DFT results

RPBE gives Pb/Cu(110) (single adatom) (remark: the same calculation in r2SCAN+rVV10 missed its lab check on barriers) a surface migration energy by the hopping mechanism, easiest direction of 0.175 eV, an adatom migration barrier for hopping in the second most favorable direction of 0.891 eV and an activation barrier for atomic exchange between the adatom and the surface layer of 0.363 eV.
PBEsol (partly with r2SCAN force constants) + T-matrix and Boltzmann transport predicts that chromium on the carbon site (CrC) in 3C-SiC (1 × 10²⁰ defects per cm³ in the +2 charge state, 2 unpaired spins each, chromium displaced to an interstitial-like position next to its vacated site, excluding scattering by free carriers) (remark: the same calculation in r2SCAN missed its lab check on dopants that give free carriers; the defect's scattering is probably a little low; leaves out scattering by the defect's spin or reorientation; may not be converged in the phonon mesh; from a small supercell, whose images affect the defect strongly; the force constants are rough; sensitive to a small gap between the defect's levels) has a lattice thermal conductivity κL at 300 K including only the force-constant perturbation of the defect of 135 W m-1 K-1.
optB88-vdW//rev-vdW-DF2 gives the Si3H8* → SiH3SiHSiH3* + H* elementary reaction on Si-terminated MnP-type RhSi ((011) facet, axes b < a < c) with an Cl precoverage of 8.8 per nm² (cell cross-section 1.58 nm^2) (remark: the same calculation in rev-vdW-DF2 missed its lab check on clean surfaces' barriers; the barrier may be far too high, as the path may not begin at the reactant's lowest pose; the layer rearranges into a higher form than its reference, and a lower one may exist; the barrier may be too low, as DFT didn't follow the whole path; the clean surface was searched harder than the layer) a ΔETS relative to the clean surface (gas-phase reference for both) of 0.31 eV.
rev-vdW-DF2 predicts that EtCp adsorbed on Al/Ru-terminated RuAl(110) has a net Bader charge of the adsorbate of -0.74 e, a work function change upon adsorption at one adsorbate per 1.01 nm² of -0.93 eV and a harmonic ν_max of the adsorbate of 3072 1/cm.
ωB97X-D3(BJ) gives the bimolecular gas-phase addition step GeH4 + MoO2Cl2 → Mo(GeH3O)(OH)Cl2 a charge on the molybdenum centre in the product by Hirshfeld partitioning of 0.75 e and a charge on the germanium centre in the product by Hirshfeld partitioning of 0.39 e.
r2SCAN ΔSCF predicts that the zirconium–yttrium complex (ZrLa–YLa) in A-La2O3 (charge +1, on the O site with 4 La at 2.37 to 2.45 Å, atom: O with 1 Zr at 2.18 Å, 1 Y at 2.52 Å and 4 La at 2.67 to 3.23 Å, 2.2 Å from the defect) (remark: such values missed their lab check) has a ΔEB(O 1s) relative to the same site in the perfect lattice of 0.51 eV, an O 1s BE shift referenced to the mean over O sites in the pristine host of 0.25 eV, an initial-state contribution to the O 1s core-level shift relative to the same site in the perfect crystal of 0.39 eV and a core-hole screening component of the oxygen 1s XPS chemical shift vs. the same crystallographic site in the defect-free crystal of 0.12 eV.
r2SCAN+rVV10 predicts that B1-phase Zn0.67Mg0.33O with La occupying 4.17% of the cation sites and 2.08% of the cation sites vacant for charge compensation (fully relaxed, single Zn29Mg16La2O48 SQS) (remark: not checked against measurements) has a cell parameter a of 4.291 angstrom.
r2SCAN+rVV10 predicts that a gain peak (mostly the C-H stretch of CH3 bonded to C; the higher in wavenumber of 2 such) in the infrared difference spectrum (after less before, reacting groups only, field normal to the surface, 20 cm-1 line width) of the step Cu(acac)2 → Cu(acac)* + acac* on bare Ru(0001) (1.0 nm² cell) (remark: such values missed their lab check in r2SCAN+rVV10; the product may have lower forms) has a harmonic frequency ω of 2990 1/cm.